Task: estimate the DFT-HSE06 result for BaIn(BF$_{4}$)F$_{2}$ (space group P1).
Answer: electronic permittivity 2.50, refractive index 1.58, birefringence 0.026, reflectance below the gap 0.051 and electronic polarisability 11.5 Å³ per formula unit

Task: estimate the DFT-r2SCAN result for Mg$_{2}$InPN$_{4}$ (space group Pmn2$_{1}$).
Answer: electronic permittivity 4.69, ionic permittivity 4.47, refractive index 2.17, birefringence 0.180, reflectance below the gap 0.136 and electronic polarisability 12.5 Å³ per formula unit